Calculated properties

Crystal	Symmetry	Functional	Result
NaSnF5	C2/c	r2SCAN with spin–orbit coupling	VB spin splitting 0.00 meV; valence-band spin-splitting strength αv 0.00 eV Å; CB spin splitting 0.00 meV; spin-splitting parameter α of the conduction band 0.00 eV Å
Be2(BO3)I	R-3c	r2SCAN with spin–orbit coupling	VB spin splitting 0.00 meV; valence-band spin-splitting strength αv 0.00 eV Å; CB spin splitting 0.00 meV; spin-splitting parameter α of the conduction band 0.00 eV Å
YRhO3	Cmcm	r2SCAN with spin–orbit coupling	VB spin splitting 0.00 meV; valence-band spin-splitting strength αv 0.00 eV Å; CB spin splitting 0.00 meV; spin-splitting parameter α of the conduction band 0.00 eV Å
Ag2Nb4O11	R3c	r2SCAN with spin–orbit coupling	VB spin splitting 0.00 meV; CB spin splitting 24 meV